| Compound | Symmetry | Case | Functional | net spin moment [μB per atom] |
|---|---|---|---|---|
| Sc2Mn2Os3B4 | Pbam | - | PBE | 0.08 |
| MnFePt2 | I-4m2 | ε_[001] = -0.5%, uniaxial | PBE | 0.14 |
| RbInNi2F10 | Pmma | - | PBE+U | 0.00 |
| Co3Fe | Pm-3m | - | revPBE | 1.88 |